First-principles data

r2SCAN+rVV10 run on NiCl2(10-14), top Ni atom (originally bonded to 5 Cl) carrying 1 NH3, 1.44 nm² cell finished: Bader charge of the Ni atom = 1.14 e, total ligand charge by Bader partitioning = 0.14 e, outward relaxation of the Ni atom = 0.23 Å, bond length from the Ni atom to its nearest bonded surface atom = 2.37 Å, remaining back-bond count of the Ni atom to the surface = 5
DFT-r2SCAN run on 4H-SiC (P63mc), Ni on Si's site, on the 2b site with 4 C neighbours at a mean 1.89 Å finished: Bader charge of the Ni atom in charge state +2 = 0.74 e, Bader charge of the Ni atom in charge state +1 = 0.75 e, Bader charge of the Ni atom in charge state 0 = 0.77 e, Bader charge of the Ni atom in charge state -1 = 0.81 e, Bader charge of the Ni atom in charge state -2 = 0.74 e
r2SCAN+rVV10 run on molybdenite (moly disulfide) (P63/mmc), Ni_i finished: Bader charge of the Ni atom in charge state +1 = 0.50 e, Bader charge of the Ni atom in charge state 0 = 0.42 e
DFT-r2SCAN run on GeSi3 (P-4m2), Ni_Ge, chemically ordered alloy (remark: this charge state isn't settled; may be far off, from a poor partition) finished: Bader charge of the Ni atom in charge state 0 = -0.63 e